First-principles data

* clean α-Al2O3(0001), surface Al atom (bonded to 3 O, and to N of the adsorbate; 0.4 Å above the adsorbate-free surface's top heavy atom) beside intact adsorbed SiMe3(NHSiMe3), coverage 0.73 per nm²: HSE06 ΔSCF on r²SCAN+rVV10 geometries (remark: its lab check passed, but had no case like this; its calibration, in a metal, may not carry over) Al 2p3/2 XPS peak position on a binding-energy scale zeroed at the adsorbate-free surface's vacuum level and calibrated with one measured line 78.32 eV
* bare NiAl(110), surface Al atom (bonded to 6 Ni and 3 Al, and to F and S of the adsorbate; 0.1 Å above the adsorbate-free surface's top heavy atom) beside reacted SF4 (split into S (on Al and Ni), 2 × F (on Al and Ni) and 2 × F (on Al)), coverage 1.08 per nm²: PBEsol ΔSCF on r²SCAN+rVV10 geometries (remark: its lab check passed, but had no case like this; its calibration, in a metal, may not carry over; other products may be lower) binding energy of the Al 2p3/2 photoemission line (zero at the Fermi level, calibrated using one measured line) 73.26 eV
* AlN (0001) face with adsorbed fluorine (F/top-layer Al atomic ratio = 0.75), surface Al atom (bonded to 3 N and F; 1.9 Å below the adsorbate-free surface's top heavy atom; one of 2 alike) beside reacted SiCl4 (split into Cl3Si (on F) and Cl (on Al)), coverage 1.00 per nm²: HSE06 ΔSCF on r²SCAN+rVV10 geometries (remark: its lab check passed, but had no case like this; the slab has an unscreened polarization field; the slab's own field lowers the top's lines by roughly 0.55 eV against the substrate's; its calibration, in a metal, may not carry over; other products may be lower) Al 2p3/2 XPS peak position on a binding-energy scale zeroed at the adsorbate-free surface's vacuum level and calibrated with one measured line 80.84 eV
* clean RuAl(110), surface Al atom (bonded to 6 Ru and 3 Al, and to Si of the adsorbate; 0.1 Å below the adsorbate-free surface's top heavy atom; one of 2 alike) beside intact adsorbed SiH3, coverage 1.00 per nm²: PBEsol ΔSCF on r²SCAN+rVV10 geometries (remark: its lab check passed, but had no case like this; partly dissociated, with a bond stretched by over 18%; its calibration, in a metal, may not carry over; at best metastable, as a reacted form is lower) binding energy of the Al 2p3/2 photoemission line (zero at the Fermi level, calibrated using one measured line) 71.73 eV